crystal & space group & system & method & result \\
\hline
KBOC (K3B6O10Cl) & R3m & V_O^{0} defect (site 1 of 3), cell size N_atoms = 60 & DFT-HSE06 & avg. 1NN radial relaxation around the defect (+ outward, − inward) -0.039 Å; greatest distance moved by any host atom 0.052 Å \\
YZrSe3 & P2_1/m & (010) facet, 3.8 Å slab & DFT-HSE06 & computed smallest valence-to-conduction band gap at the same k-point 0.825 eV \\
cubic barium silicide & - & Y_Ba defect, 1 out of 8 & DFT-PBEsol & lattice constant a 6.604 Å; average distance from the dopant site to its 8 nearest neighbors 3.187 Å; relative change in mean atomic volume -2.648 % \\
MgRh3In2 & P4/mmm & (110) facet, 4.5 Å slab & TM & N(E) within ~0.2 eV of EF 0.804 states/eV per atom \\